Compound, Space group, Functional, Remark, Formation energy [eV/atom]
Mg2Sn3GeO6, "Cm, monoclinic", GGA-PBEsol, -, -1.64
WMoAl2, "P4mm, tetragonal", DFT-LDA, doubtful: it includes the strain energy of another functional's geometry, -0.17
HfTa2Nb2, "R-3m, rhombohedral", WC, -, 0.03
Hg2MgZn7Se2Te8, "Cm, monoclinic", GGA-PBEsol, -, -0.42
Ta4MoVC6, C2/m, GGA-PBEsol, -, -0.51
SnGeC4Si2, "I-4, tetragonal", GGA-PBEsol, -, 0.19
NdPdGe2, "Cmcm, orthorhombic", MS0, doubtful: it includes the strain energy of another functional's geometry, -0.90
Rb2CoF6, Fm-3m, WC, doubtful: it includes the strain energy of another functional's geometry, -2.21